formula	space group	case	theory	remark	result
Br2 Cl2 Fr1 K2 Rb1	P2/m	-	DFT (PBEsol)	-	transverse wave speed c_T in a polycrystalline solid 1.469 km/s; elastic-constant Debye temperature T_D 145.9 K
Ag2 Ca1 S4 Sn1	I-42m	(100) surface, 15.3 Å thick film	r²SCAN+D3(BJ)-ATM	doubtful: it includes the strain energy of another functional's geometry	surface energy 0.78 J/m^2
Cd1 Cu2 S1 Se3 Si1	Cm	Te_S defect, 1/4 substitution	B3LYP	-	calculated widest gap in the density of states around E_F 1.764 eV; calculated energy gap between occupied and unoccupied states 1.764 eV
O6 Pt2 Sn1	-	V_Pt[0] defect in a sheet, pure-element reservoirs, 27-atom supercell	DFT (PBEsol)	-	formation energy E_f 4.35 eV
Fe14 Ge1 Mn1	Cmmm	-	DFT (r2SCAN)	-	lattice constant a 5.764 angstrom; unit-cell parameter b 8.142 angstrom; c-axis lattice parameter 8.125 angstrom
Se10 Sn3 V2	C2/m	nanosheet, 2-layer	r²SCAN+D3(BJ)	-	cleavage energy 0.34 J/m^2
Co1 Sn2 Y6	P31m	Al_Sn defect, 1/6 substitution	DFT (PBEsol)	-	D(E) averaged from about 0.4 eV below to about 0.4 eV above E_F 1.161 states/eV per atom
Ag4 Te4 Ti1	I-42m	-	DFT (r2SCAN)	-	median energy of optical transitions 3.063 eV